GFN1-xTB (tight binding) predicts that ordered Ga0.25Al0.75P0.5As0.5 (space group Pmm2) has a mean atomic volume of 21.8 Å3/atom.
HSE06 predicts that ordered Mg0.75Cd0.25S (space group P-4m2) has a mean atomic volume of 23.4 Å3/atom.
r²SCAN+rVV10 gives ZnCdMgO3 (space group R3m) a conduction-band effective mass of 0.23 m_0.
WC gives HfTa3C4 (space group Pmmm) a density of states N(E) averaged over approximately E_F ± 0.2 eV of 0.314 states/eV per atom.
PET-OMAD-S (machine-learned potential) gives ZnAg2Au (space group P4/mmm) a mean atomic volume of 15.9 Å3/atom.
PBEsol gives CaMgAu2 (space group P4/mmm) (remark: without LO-TO splitting) a highest Γ-point phonon frequency of 244 1/cm.
SevenNet-0+D3(BJ) (machine-learned potential) predicts that ScSbTi4O11 (space group Cm) has an enthalpy of formation of -2.87 eV per atom.
PBEsol predicts that ordered Si0.5Sn0.5 (space group P-6m2) (+1.6% biaxial strain in the (0001) plane) has a mean atomic volume of 27.5 Å3/atom.
SevenNet-l3i5 (machine-learned potential) gives ordered TiPdGe0.5Si0.5 (space group R3m) a B_0 of 138 GPa.
MACE-MPA-0 (machine-learned potential) gives ordered Cd0.4Zn0.6S0.4Te0.6 (space group R3m) (at 1 GPa) (remark: without LO-TO splitting) a highest Γ-point phonon frequency of 282 1/cm.
r2SCAN predicts that ordered Ga0.25Al0.75As0.75Sb0.25 (space group P3m1) (-2.4% biaxial strain in the (0001) plane) has a strain energy E_s of 14.47 meV atom⁻¹ and an average in-plane normal stress (+ tensile, − compressive) of -4.105 GPa.
rVV10 gives HfZrS3Te (space group P3m1) (+1.5% biaxial strain in the (0001) plane, other dimensions held) a lowest ω_opt(Γ) (< 0 if imaginary) of 23.19 1/cm.